First-principles data

AsHgPbTl [P3m1] was studied in r2SCAN+rVV10, where its energy of formation equals 0.04 eV/atom.
La4CS3 [P2/c] was studied in r²SCAN, where its energy of formation equals -1.91 eV/atom.
Within r²SCAN, Hg<sub>3</sub>Tb [P6<sub>3</sub>/mmc] is found to have an energy of formation of -0.44 eV/atom.
Within r2SCAN+rVV10, As<sub>3</sub>GeLa<sub>8</sub>Se<sub>4</sub> [R-3m] is found to have an energy of formation of -2.01 eV/atom.